We ran r2SCAN on an O atom (bonded to 1 In, 1 Ga and 1 Zn; 2.49 Å from the defect) at interstitial H (charge -1; as H on metal; nearest metals In at 1.7 Å, Ga at 2.4 Å, In at 2.6 Å, In at 3.1 Å and In at 3.2 Å) in amorphous InGaZnO₄ (remark: not checked against measurements; a learned potential made the glass; usually not the lowest form at this charge; without the cell's charged background, about 0.2 eV higher per unit of positive charge; with the core hole its sign may differ) and found that its initial-state contribution to the O 1s binding energy shift from the average over O atoms in the defect-free film is -0.48 eV and its initial-state O 1s core-level shift (CLS) from the same atom's binding energy in the pristine structure is -0.66 eV.